We ran PET-OMat-S (machine-learned potential) on NbCu2 in Fd-3m and found that its enthalpy of formation is 0.10 eV/atom.
We ran SevenNet-l3i5 (machine-learned potential) on Co3SeSn2S in R3m and found that its enthalpy of formation is -0.32 eV/atom.
We ran DFT (LDA) on ordered AgGaS0.5Se1.5 in P3m1 (remark: doubtful: it includes the strain energy of another functional's geometry) and found that its enthalpy of formation is -0.06 eV/atom.
When ordered LuTa0.5Nb0.5O4 in C2 is calculated with SevenNet-l3i5 (machine-learned potential), the enthalpy of formation is -3.20 eV/atom.
When ordered Mg0.5Cd0.25Zn0.25S in I-42m is calculated with DFT (LDA), the enthalpy of formation is -1.11 eV/atom.
We ran PET-OMAD-S (machine-learned potential) on Sn5C7Si4 in P3m1 and found that its enthalpy of formation is 0.83 eV/atom.
We ran optB88-vdW on MoAsI in Pnma (remark: doubtful: it includes the strain energy of another functional's geometry) and found that its enthalpy of formation is 0.00 eV/atom.
When Sr2CdGeO5 in Pmm2 is calculated with DFT (r2SCAN), the enthalpy of formation is -2.08 eV/atom.
When ordered In0.25Ga0.75Sb0.5As0.5 in Amm2 is calculated with PET-OMat-S (machine-learned potential), the enthalpy of formation is -0.18 eV/atom.
When ScP2S4I in P4/mmm is calculated with DFT (PBEsol), the enthalpy of formation is -0.54 eV/atom.
When GeBi2Sb2I2 in R-3m is calculated with rev-vdW-DF2, the enthalpy of formation is -0.23 eV/atom.
When a sheet of Nb2S3Se is calculated with DFT (PBEsol), the enthalpy of formation is -1.06 eV/atom.
When Na2CdF2Cl2 in P4/mmm is calculated with r²SCAN+D3(BJ), the enthalpy of formation is -2.13 eV/atom.
When LiScAlNbO6 in Pm is calculated with vdW-DF-cx, the enthalpy of formation is -3.09 eV/atom.
We ran DFT (PBE) on ordered Mg0.5Cd0.5GeO3 in R3 and found that its enthalpy of formation is -1.75 eV/atom.
We ran revPBE on MgPbSSe in R3m and found that its enthalpy of formation is -0.85 eV/atom.
When Mg3Zn3TeS2Se3 in P31m is calculated with DFT (PBE), the enthalpy of formation is -0.95 eV/atom.
When TaWN2 in Pmm2 is calculated with DFT (PBEsol) (remark: doubtful: it includes the strain energy of another functional's geometry), the enthalpy of formation is -0.83 eV/atom.
We ran DFT (PBEsol) on ZrH4 in Cmcm and found that its enthalpy of formation is -0.21 eV/atom.
We ran DFT (PBE) on LiAu2As2 in I4/mmm and found that its enthalpy of formation is -0.08 eV/atom.
We ran SevenNet-l3i5 (machine-learned potential) on ordered EuSe0.5Te0.5 in R-3m and found that its enthalpy of formation is -1.84 eV/atom.
We ran rev-vdW-DF2 on TiSn2S4Se2 in P3m1 and found that its enthalpy of formation is -0.72 eV/atom.
We ran DFT (PBE) on V4NbC5 in I4/mmm and found that its enthalpy of formation is -0.47 eV/atom.
We ran DFT (LDA) on BaTiO2S in Pm and found that its enthalpy of formation is -2.80 eV/atom.
When ordered Ba0.5Ca0.5ZrO3 in Amm2 is calculated with DFT (LDA) (remark: doubtful: it includes the strain energy of another functional's geometry), the enthalpy of formation is -3.61 eV/atom.
We ran DFT (PBE) on ordered Si0.5Sn0.5 in Cm and found that its enthalpy of formation is 0.18 eV/atom.
We ran SevenNet-0 (machine-learned potential) on ordered In0.5Al0.5BN2 in P3m1 and found that its enthalpy of formation is -0.42 eV/atom.
When MnPd3B2C2 in P-6m2 is calculated with DFT (PBEsol) (remark: doubtful: it includes the strain energy of another functional's geometry), the enthalpy of formation is 0.41 eV/atom.
We ran PBE+U on GdAgCu5 in R-3m and found that its enthalpy of formation is -0.15 eV/atom.
When Cd3Mg3P4 in P-42m is calculated with DFT (PBEsol) (remark: doubtful: it includes the strain energy of another functional's geometry), the enthalpy of formation is -0.16 eV/atom.
We ran DFT (LDA) on Be2PI in P3m1 and found that its enthalpy of formation is -0.24 eV/atom.
When GaSn in Imm2 is calculated with SevenNet-0 (machine-learned potential), the enthalpy of formation is 0.03 eV/atom.